DFT results

* Ca10V3O12(PO4)3F2 (space group P-6): DFT-r2SCAN strongest infrared line 826 cm-1, strongest infrared line's intensity 5128 km/mol, total infrared intensity 26672 km/mol, highest polar longitudinal frequency 1093 cm-1
* MgIn2GeO6 (space group R3): DFT-r2SCAN strongest infrared line 472 cm-1, strongest infrared line's intensity 2113 km/mol, total infrared intensity 6921 km/mol, highest polar longitudinal frequency 679 cm-1
* PuF3 (plutonium trifluoride) (space group P6_3/mmc): r2SCAN and HSE06 strongest infrared line 166 cm-1, strongest infrared line's intensity 513 km/mol, total infrared intensity 1144 km/mol, highest polar longitudinal frequency 458 cm-1
* Sr2Cu(PO4)2 (space group C2/m): r2SCAN and HSE06 strongest infrared line 937 cm-1, strongest infrared line's intensity 2165 km/mol, total infrared intensity 7259 km/mol, highest polar longitudinal frequency 1170 cm-1
* Nd2Mo2O7 (space group I41/a): r2SCAN+U and HSE06 strongest infrared line 386 cm-1, strongest infrared line's intensity 4745 km/mol, total infrared intensity 13424 km/mol, highest polar longitudinal frequency 655 cm-1
* α-sodium azide: DFT-r2SCAN strongest infrared line 2189 cm-1, strongest infrared line's intensity 1315 km/mol, total infrared intensity 1654 km/mol, highest polar longitudinal frequency 2272 cm-1
* C4H6Mn2O6 (space group P2_1/c): r2SCAN+U+rVV10 and HSE06 strongest infrared line 1561 cm-1, strongest infrared line's intensity 1910 km/mol, total infrared intensity 6384 km/mol, highest polar longitudinal frequency 3795 cm-1
* Cs2CrH4F10 (space group P2_1/c): r2SCAN+U and HSE06 strongest infrared line 3081 cm-1, strongest infrared line's intensity 3762 km/mol, total infrared intensity 14309 km/mol, highest polar longitudinal frequency 3388 cm-1